Computed values

When V2MoGe6 (C222) is calculated with MACE-MPA-0 (machine-learned potential), the bulk modulus B is 155 GPa.
When K$_{2}$Mg$_{2}$AsSb (P4mm) is calculated with HSE06, the bulk modulus B is 26 GPa.
When LaYAgZn (P4mm) is calculated with PBEsol, the bulk modulus B is 62 GPa.
When MoNiCu2 (P4mm) is calculated with PBEsol, the bulk modulus B is 208 GPa.
We ran PBEsol on LaAsP (P21/c) and found that its bulk modulus B is 69 GPa.
When Fe$_{9}$Al$_{2}$Ga (Immm) is calculated with PBEsol, the bulk modulus B is 194 GPa.
When Ti$_{4}$Mo$_{2}$CoNi (I4/mmm) is calculated with SevenNet-l3i5 (machine-learned potential), the bulk modulus B is 187 GPa.
When Fr3CsH4O4 (P1) is calculated with PBEsol, the bulk modulus B is 23 GPa.
We ran PBEsol on InBP$_{2}$ (R3m) and found that its bulk modulus B is 85 GPa.
When Al$_{8}$P$_{5}$Bi$_{3}$ (Pm) is calculated with MACE-MPA-0 (machine-learned potential), the bulk modulus B is 70 GPa.
When LiAl2Pt3Pd6 (C2/m) is calculated with PET-OMAD-S (machine-learned potential), the bulk modulus B is 179 GPa.
When RuIr$_{3}$Si$_{2}$ (Pmc2$_{1}$) is calculated with PBEsol, the bulk modulus B is 303 GPa.
We ran PET-OMat-S (machine-learned potential) on LaCrF$_{6}$ (Fm$\bar{3}$m) and found that its bulk modulus B is 76 GPa.
We ran PET-OMat-S (machine-learned potential) on In$_{5}$Cl$_{3}$I$_{2}$ (C2/m) and found that its bulk modulus B is 13 GPa.
When Ba$_{3}$Zn$_{2}$NiO$_{6}$ (C2) is calculated with HISS, the bulk modulus B is 98 GPa.
We ran PBEsol on NaAgInGaTe$_{4}$ (I$\bar{4}$) and found that its bulk modulus B is 36 GPa.